Crystal & Space group & Functional & Result \\
\hline
tetragonal ZnV4Si3 & I4/mmm, No. 139 & r²SCAN & largest local moment 0.81 μ_B; μ_0M_s 0.00 T; magnitude of the spin polarisation P at the Fermi energy 0.00 %; energy of the lowest non-ferromagnetic order relative to the ferromagnetic state -14 meV per magnetic atom \\
Li5RuO4 & C2/m & r²SCAN & largest local moment 1.70 μ_B; μ_0M_s 0.00 T; energy of the lowest non-ferromagnetic order relative to the ferromagnetic state -8 meV per magnetic atom \\